Calculated properties

compound; symmetry; case; functional; remark; G_ads/G_total (ballistic, adsorbed N) [%]; proportion of the total ballistic conductance G_bal in atomic plane 1 from the top (a plane of aluminum) [%]; proportion of the total ballistic conductance G_bal in atomic plane 2 from the top (a plane of copper) [%]; proportion of the total ballistic conductance G_bal in atomic plane 3 from the top (a plane of aluminum) [%]; proportion of the total ballistic conductance G_bal in atomic plane 4 from the top (a plane of aluminum) [%]; proportion of the total ballistic conductance G_bal in atomic plane 5 from the top (a plane of copper) [%]
Al₂Cu; No. 140; suspended (101)-oriented film, 1.12 nm in thickness,, 18 atomic layers, both faces Al-terminated and cut 0.34 Å above the next Cu layer, with 4.3 N atoms/nm² adsorbed in an ordered layer on the top face, 300 K, current along [1-1-1], by projection on atomic spheres; DFT (r2SCAN); partly reconstructed from the ideal cut; 7.0; 3.7; 7.7; 2.7; 2.3; 8.4